Simulation summary

- 4H-SiC(0001):H, neutral B atom on Si's site, lateral cell area of 0.98 nm²: RPBE//r2SCAN+rVV10 (remark: r2SCAN+rVV10 missed its lab check) segregation energy from the fifth atomic layer to the top atomic layer (negative if favourable) -0.19 eV, seg. energy (5th → 3rd atomic plane, negative if the 3rd is preferred) 0.04 eV, segregation energy from the fifth atomic layer to the top atomic layer, with that site's H gone to the gas as ½ H2 (negative if favourable) -1.57 eV